{"compound": "SrAl", "space_group": "No. 63", "system": "neutral strontium monovacancy, 32-atom cell", "method": "r2SCAN", "avg. 1NN radial relaxation around the defect (+ outward, − inward) [Å]": -0.008, "largest displacement magnitude among host-lattice atoms [Å]": 0.680}
{"compound": "B8 AlAs", "system": "gallium replacing aluminum, 1 in 24", "method": "r²SCAN-L", "N(E) within ~0.4 eV of EF [states/eV per atom]": 0.227}
{"compound": "BaSr3Zr4O12", "space_group": "Pm", "system": "Sn substituting for Zr (site 1 of 2), 1 in 8", "method": "HSE06", "substitution energy E_sub [eV]": 5.60}
{"compound": "(1 1 0)-oriented HfMoSi4 surface", "space_group": "No. 123", "system": "9.1 Å film", "method": "r2SCAN", "surface energy σ [J/m²]": 1.83}